Calculated properties

SiO$_{2}$(101) (α-cristobalite, 4.9 single silanols/nm²), band of the Si-O stretch of OH bonded to Si (mixed with the bend of OH bonded to Si; motion of the slab's own bonds; 4 modes per cell) at the reacting site before the step O-H* + Ru(EtCp)(dmpd) → O-Ru(EtCp)* + Hdmpd (dmpd = 2,4-dimethylpentadienyl), cell area 1.6 nm² by r²SCAN+rVV10 (remark: not checked against measurements) -> infrared intensity per cell for polarization perpendicular to the surface 370 km/mol
dimerized Si(100)-(2×1) slab with one Si–OH and one Si–H bond per dimer (all Si–OH on the same side of the row), band of the symmetric C-H stretch of CH3 bonded to Si (3 modes per cell) at the reacting site after the step O-H* + SiMe3(NMe2) → O-SiMe3* + HNMe2, cell area 1.2 nm² by DFT (PBEsol) (remark: not checked against measurements; the product may have lower forms) -> infrared intensity per cell for polarization perpendicular to the surface 3.6 km/mol